Simulation summary

Crystal	Space group	System	Theory	Remark	Result	lab value
SrPbZrTiO6	I-4, tetragonal	-	DFT-PBEsol	-	conduction-band effective mass 0.79 mₑ	-
Li4NH	I41/a, tetragonal	-	HSE06@PBE	-	calculated widest gap in the density of states around EF 3.156 eV; calculated energy of the lowest unoccupied state relative to the highest occupied state 3.156 eV	-
Nb2AsP	Imm2	(010) surface, 3.4 Å film	DFT-PBEsol	-	VBM depth below vacuum 4.92 eV	-
Ga4P3N	P-43m, cubic	-	DFT-PBEsol	-	calculated energy band gap 0.00 eV	-
Bi5SbTe9	Cm, monoclinic	-	PET-MAD-S 1.6+D3(BJ) (machine-learned potential)	-	V/N 34.7 Å³ per atom	-
FeRu3	P63/mmc, hexagonal	(0001) facet, 8.3 Å thick film	DFT-PBEsol	doubtful	specific surface energy 3.08 J m⁻²	-
hcp Ni	P63/mmc, hexagonal	(10-10) facet, 8.6 Å thick film	EAM (force field)	-	specific surface energy 1.86 J m⁻²	Ni (Fm-3m): mean surface energy = 1.86 J/m²
TaNbSb2	Imm2, orthorhombic	(100) facet, 5.5 Å thick film	DFT (LDA)	-	average nearest-neighbour interatomic distance 2.778 angstrom; film thickness (nucleus to nucleus) 4.732 angstrom; minimum nearest-neighbour distance 2.646 angstrom	-